PBE+U run on MgFeF4 (space group #65), (100) surface, 10.0-Å-thick slab finished: largest on-site spin moment = 3.638 μB
PW91 run on SrCaScRuO6 (space group #146) finished: largest on-site spin moment = 1.745 μB
DFT (PBE) run on chromous orthosilicate (space group #43) finished: largest on-site spin moment = 3.174 μB
r2SCAN meta-GGA run on CsRbPdCl6 (space group #216), neutral Rb vacancy (V_Rb), 36 atoms/cell finished: largest on-site spin moment = 0.040 μB
DFT (PBEsol) run on MgCd2ZnS4 (space group #156), substitutional Fe on the Zn site (Fe_Zn), substitution level 1/4 finished: largest on-site spin moment = 3.273 μB
r2SCAN meta-GGA run on BaFe2P2O8 (space group #2), (100) surface, 4.0-Å-thick slab finished: largest on-site spin moment = 3.573 μB
DFT (PBE) run on potassium metaniobate (space group #6), neutral Nb vacancy (V_Nb), 30 atoms/cell finished: largest on-site spin moment = 0.537 μB
DFT (PBE) run on PVO4 (space group I-4), (100) surface, 5.2 Å film finished: largest on-site spin moment = 1.435 μB